Simulation summary

In experiments on CdS (P63mc), the band gap is 2.53 eV (wurtzite, 300 K) and the band gap is 2.41 eV (wurtzite, direct). At the HSE06 hybrid DFT level, wurtzite CdS shows a calculated E$_g$^dir of 2.23 eV and a calculated E$_g$ (with SOC) of 2.21 eV. At the HSE06 hybrid DFT level, layered hexagonal MgMoN$_2$ shows a calculated E$_g$^dir of 2.38 eV. At the HSE06 hybrid DFT level, Mg$_2$Zn$_2$InNS$_4$ in Pca2$_1$ shows a calculated E$_g$^dir of 2.45 eV and a calculated E$_g$ (with SOC) of 2.43 eV.